Computed values

With r2SCAN+rVV10, we obtain for the band of the symmetric C-H stretch of CH2 bonded to two C (one mode per cell) at the reacting site before the step O-H* + O-Ru(EtCp)* → (O)2Ru* + EtCpH (earlier: Ru(EtCp)(dmpd) binds at O-H and loses dmpd as Hdmpd; dmpd = 2,4-dimethylpentadienyl) on amorphous SiO₂ with 4.1 OH/nm² (1.5 nm² cell) (remark: one small patch, and a learned potential made the glass) a mean length of the stretching bonds of 1.099 Å and a Cartesian force constant between the bond's two atoms (along the bond) of 28.2 eV/Å².